Simulation summary

When Sc6RuP2 in P-62m, no. 189 is calculated with PBEsol+DMFT, the largest long-lived d-shell local moment in the paramagnetic state is 0.057 μB, the largest unscreened (instantaneous) d-shell local moment is 1.477 μB and the quasiparticle mass enhancement 1/Z is 1.008.
We ran PBEsol+DMFT on Zr2CuPdAl2 in C2/m and found that its largest long-lived d-shell local moment in the paramagnetic state is 0.021 μB, its largest unscreened (instantaneous) d-shell local moment is 0.767 μB and its quasiparticle mass enhancement 1/Z is 1.003.
When Zr2RuIn in P4/mmm, no. 123 (on the lattice of Zr2FeIn) is calculated with PBEsol+DMFT, the largest long-lived d-shell local moment in the paramagnetic state is 0.061 μB, the largest unscreened (instantaneous) d-shell local moment is 1.487 μB and the quasiparticle mass enhancement 1/Z is 1.031.
When FeRh2In in P4/mmm, no. 123 (at 9 GPa) is calculated with PBEsol+DMFT, the largest long-lived d-shell local moment in the paramagnetic state is 2.963 μB and the largest unscreened (instantaneous) d-shell local moment is 3.096 μB.
When Ti2TaCd in Fm-3m, no. 225 is calculated with PBEsol+DMFT, the largest long-lived d-shell local moment in the paramagnetic state is 0.137 μB, the largest unscreened (instantaneous) d-shell local moment is 1.666 μB and the quasiparticle mass enhancement 1/Z is 1.112.
When ZrRuRhGa in F-43m, no. 216 is calculated with PBEsol+DMFT, the largest long-lived d-shell local moment in the paramagnetic state is 0.033 μB, the largest unscreened (instantaneous) d-shell local moment is 1.437 μB and the quasiparticle mass enhancement 1/Z is 1.103.
When Pt7Ni2 in P-31m, no. 162 (+2.4% biaxial strain in the (11-20) plane) is calculated with PBEsol+DMFT, the largest long-lived d-shell local moment in the paramagnetic state is 0.606 μB, the largest unscreened (instantaneous) d-shell local moment is 1.067 μB and the quasiparticle mass enhancement 1/Z is 1.588.
We ran PBEsol+DMFT on Sr2LaRuO6 in R-3, no. 148 (remark: not the ground state) and found that its largest long-lived d-shell local moment in the paramagnetic state is 2.405 μB and its largest unscreened (instantaneous) d-shell local moment is 2.712 μB.
When IrNiIn4 in P4/mmm, no. 123 is calculated with PBEsol+DMFT, the largest long-lived d-shell local moment in the paramagnetic state is 0.027 μB, the largest unscreened (instantaneous) d-shell local moment is 0.934 μB and the quasiparticle mass enhancement 1/Z is 1.060.
We ran PBEsol+DMFT on Rh10ZnCd in I4/mmm and found that its largest long-lived d-shell local moment in the paramagnetic state is 0.156 μB, its largest unscreened (instantaneous) d-shell local moment is 1.330 μB and its quasiparticle mass enhancement 1/Z is 1.243.
We ran PBEsol+DMFT on VRh2Sn in I4/mmm, no. 139 and found that its largest long-lived d-shell local moment in the paramagnetic state is 1.506 μB, its largest unscreened (instantaneous) d-shell local moment is 2.267 μB and its quasiparticle mass enhancement 1/Z is 2.458.
When CrS in P6_3/mmc, no. 194 is calculated with PBEsol+DMFT (remark: not the ground state), the largest long-lived d-shell local moment in the paramagnetic state is 3.864 μB and the largest unscreened (instantaneous) d-shell local moment is 4.011 μB.
We ran PBEsol+DMFT on ScRuNiSn in F-43m, no. 216 and found that its largest long-lived d-shell local moment in the paramagnetic state is 0.155 μB, its largest unscreened (instantaneous) d-shell local moment is 1.428 μB and its quasiparticle mass enhancement 1/Z is 1.264.
When MnFePtGa in F-43m is calculated with PBEsol+DMFT, the largest long-lived d-shell local moment in the paramagnetic state is 3.432 μB and the largest unscreened (instantaneous) d-shell local moment is 3.616 μB.
When ZnHfPtPd in F-43m (on the lattice of MgHfPtPd) is calculated with PBEsol+DMFT, the largest long-lived d-shell local moment in the paramagnetic state is 0.010 μB, the largest unscreened (instantaneous) d-shell local moment is 0.729 μB and the quasiparticle mass enhancement 1/Z is 1.006.
When RuO2 in P42/mnm (+2.25% shear strain between [100] and [001]) is calculated with PBEsol+DMFT, the largest long-lived d-shell local moment in the paramagnetic state is 0.680 μB, the largest unscreened (instantaneous) d-shell local moment is 1.672 μB and the quasiparticle mass enhancement 1/Z is 1.715.
We ran PBEsol+DMFT on FeMn4Ge3 in P4/mmm, no. 123 and found that its largest long-lived d-shell local moment in the paramagnetic state is 1.817 μB and its largest unscreened (instantaneous) d-shell local moment is 2.474 μB.
When Ti2Rh in Fd-3m is calculated with PBEsol+DMFT, the largest long-lived d-shell local moment in the paramagnetic state is 0.299 μB, the largest unscreened (instantaneous) d-shell local moment is 1.665 μB and the quasiparticle mass enhancement 1/Z is 1.274.
When Ti2ZnAl3 in P6_3/mmc, no. 194 (on the lattice of Sc2ZnAl3) is calculated with PBEsol+DMFT, the largest long-lived d-shell local moment in the paramagnetic state is 0.351 μB, the largest unscreened (instantaneous) d-shell local moment is 1.709 μB and the quasiparticle mass enhancement 1/Z is 1.325.
When Mn6InGaC2 in Fm-3m, no. 225 is calculated with PBEsol+DMFT, the largest long-lived d-shell local moment in the paramagnetic state is 2.613 μB and the largest unscreened (instantaneous) d-shell local moment is 3.047 μB.
When RuPdSi in F-43m is calculated with PBEsol+DMFT, the largest long-lived d-shell local moment in the paramagnetic state is 0.127 μB, the largest unscreened (instantaneous) d-shell local moment is 1.459 μB and the quasiparticle mass enhancement 1/Z is 1.157.
When SrCaRh4Sn4 in Cmmm is calculated with PBEsol+DMFT, the largest long-lived d-shell local moment in the paramagnetic state is 0.036 μB, the largest unscreened (instantaneous) d-shell local moment is 1.137 μB and the quasiparticle mass enhancement 1/Z is 1.067.
When Ti3AlN2 MAX phase is calculated with PBEsol+DMFT, the largest long-lived d-shell local moment in the paramagnetic state is 0.138 μB, the largest unscreened (instantaneous) d-shell local moment is 1.536 μB and the quasiparticle mass enhancement 1/Z is 1.180.
We ran PBEsol+DMFT on MoGaOI4 in C2, no. 5 and found that its largest long-lived d-shell local moment in the paramagnetic state is 0.929 μB, its largest unscreened (instantaneous) d-shell local moment is 1.877 μB and its quasiparticle mass enhancement 1/Z is 2.314.